DFT results

We ran rev-vdW-DF2//r2SCAN+rVV10 on the reaction O-H* + Mo(C6H6)2 → O-Mo(C6H6)(C6H6·H)* at a full inhibitor layer of acetic acid (bound by AcOH + OH* → C2H3O2* + H2O; 3.4 per nm²), less one molecule per cell, on non-crystalline SiO2 with 4.1 surface OH groups per square nanometer (1.45 nm² supercell) (remark: not checked against measurements; an unconfirmed saddle; one patch of a glass that a learned potential made; the slab has a lower form) and found that its activation energy from the adsorbed state is 1.70 eV.

When the reaction GeH4(g) → GeH3* + H* (dissociative adsorption) at two neighbouring rebonded atoms at a step's foot (bare Si and bare Si) on otherwise H-covered Si(001)-2×1 with rebonded SB steps (4.73 nm² cell) is calculated with HSE06-D3(BJ)//r2SCAN+rVV10 (remark: r2SCAN+rVV10 missed its lab check on barriers), the activation barrier relative to the adsorbed state is 0.04 eV, the energy of the transition state above the separated reactants is -0.24 eV and the overall barrier height, largest energy difference between any state and a later, higher one is 0.04 eV.